| Formula | System | Theory | Remark | Reaction energy for separately adsorbed reactants and products [eV] |
|---|---|---|---|---|
| CH₄* dissociation to CH₃* + H* on I/Ru(0001) with 5.9 I atoms/nm² | periodic surface cell of 1.02 square nanometres | rev-vdW-DF2 | not checked against measurements | 0.25 |
| dissociation of adsorbed MoCl into adsorbed Mo and Cl on Mo(111) | - | RPBE//rev-vdW-DF2 | this method puts whole depositions too far uphill | 0.24 |